DFT results

compound  case  theory  remark  isotropic hyperfine constant a of ⁵⁵Mn [MHz]  uniaxial hyperfine parameter b of manganese-55 (defined by A∥ = a + 2b) [MHz]
gallium nitride  complex of a Mn atom occupying a Ga lattice site and a Be atom occupying a Ga lattice site (MnGa–BeGa), charge -1, spin 2, about Cs symmetry, nucleus: Mn with 4 N at 1.92 to 2.04 Å, part of the defect and with the most spin  HSE06 hybrid DFT  transition-metal guests' couplings missed their lab check; the orbital term is left out, and may be large  -97.4  -24.8